Simulation summary

L21 GaNi2V, (110) surface plane, thickness t = 8.1 Å by mBEEF (remark: doubtful: it includes the strain energy of another functional's geometry) → surface energy 2.02 J/m²